Computed values

ordered Sc2Ga0.5Al0.5N (#187), (11-20)-oriented surface, 8.0 Å film by r²SCAN => E_surf 1.55 J m⁻²
CaCuW2O8 (#2), neutral H in an interstitial position (H_i), 36-atom cell, from the pure elements by SOGGA (remark: doubtful: it includes the strain energy of another functional's geometry) => formation enthalpy -0.94 eV
RbSr2O6I (#148), substitutional Te impurity at the I site (Te_I), 1 in 4 by r²SCAN => substitution energy -1.18 eV
Ba3Pt7Sn2 (#12) by TM => electronic DOS in a window of about ±0.4 eV centered on the Fermi energy 0.408 states/eV per atom
PdNi4S8 (#216), (001)-oriented surface, 14.2 Å film by WC => electronic DOS in a window of about ±0.2 eV centered on the Fermi energy 0.540 states/eV per atom
Cd2Zn3SSe4 (C2), Mg substituting for Zn (next to 1 S and 3 Se), 1 in 9 by PET-OMAD-S (machine-learned potential) => substitution energy -1.09 eV
CuFe2S3 (#62), substitutional P impurity at the S site (P_S) (next to 2 Cu and 2 Fe), 1 in 12 by PBEsol (remark: doubtful: the run may have ended in a false, metastable or unconverged electronic or spin state) => a 5.856 Å, lattice parameter b 9.665 Å, lattice parameter c 6.191 Å, average distance from the impurity site to the 4 nearest atoms 2.218 Å, relative variation of the volume per atom -0.224 %
GaSb, substitutional Ta impurity at the Ga site (Ta_Ga), 12.5% Ta by LDA => total spin moment per cell 0.000 Bohr magnetons, max. atomic spin moment ms 0.000 Bohr magnetons
MgVO3 (Cmcm), (010) surface, 20.3 Å film by HSE06 => magnetic moment per atom 0.20 μB/atom
K2TlGaF6 (#148), substitutional H impurity at the F site (H_F), 1 in 18 by HSE06 => calculated width of the largest electronic gap close to EF 5.328 eV, calculated E_LUMO − E_HOMO 5.328 eV
Zr2GaC (#160), substitutional Ge impurity at the Ga site (Ge_Ga), 1 in 7 by r²SCAN+SOC => substitution energy -0.41 eV
ordered Zr0.8Ti0.2Zn (#123), (101)-oriented surface, 12.7 Å film by HISS (remark: doubtful) => work function φ 3.81 eV
CrMnIrSi (#216), (110)-oriented surface, 6.2 Å film by PBEsol (remark: doubtful) => work function φ 4.73 eV
Ti2InS (#160) by r²SCAN => a 3.363 Å, lattice parameter c 21.67 Å
Fe5CoAl6 (Cmmm) by r²SCAN+rVV10 (remark: doubtful: it includes the strain energy of another functional's geometry) => E_f -0.23 eV atom⁻¹
Hf2PtSe3Te3, neutral vacant Te site (Va_Te) (site 1 of 3) in a sheet, 27-atom cell by HSE06 => calculated width of the largest electronic gap close to EF 1.169 eV, calculated E_LUMO − E_HOMO 1.169 eV
Sc2NO (#166), substitutional Zr impurity at the Sc site (Zr_Sc), 1 in 26 by HSE06 => substitution energy 0.91 eV
MgCd2Te3 (#156), substitutional Sb impurity at the Te site (Sb_Te) (site 5 of 6), 1 in 18 by r²SCAN => a 4.622 Å, lattice parameter c 22.55 Å, average distance from the impurity site to the 4 nearest atoms 2.777 Å, relative variation of the volume per atom 0.025 %
Th2N2Se (P-3m1), (11-20) surface, 8.0 Å film by mBEEF (remark: doubtful: it includes the strain energy of another functional's geometry) => E_surf 1.02 J m⁻²
Ti3NbMn4 (#47), substitutional Cd impurity at the Mn site (Cd_Mn) (next to 4 Nb and 4 Ti), 6.25% Cd by r²SCAN => spin polarisation near the Fermi level -53.27 %, total spin moment per cell 6.225 Bohr magnetons, max. atomic spin moment ms 1.301 Bohr magnetons
KHBr2 (#194), (11-20)-oriented surface, 7.7 Å film by HSE06 => calculated band gap 5.45 eV
CaLa2Ir (#166), (11-20)-oriented surface, 6.2 Å film by BEEF-vdW => electronic DOS in a window of about ±0.2 eV centered on the Fermi energy 1.228 states/eV per atom
TaSn3SSe7 (#6), neutral vacant Se site (Va_Se) (site 3 of 7), 24-atom cell by r²SCAN+D3(BJ) => electronic DOS in a window of about ±0.4 eV centered on the Fermi energy 0.304 states/eV per atom
TiNb2Zn6 (#191), neutral H in an interstitial position (H_i), 27-atom cell by r²SCAN => electronic DOS in a window of about ±0.4 eV centered on the Fermi energy 0.461 states/eV per atom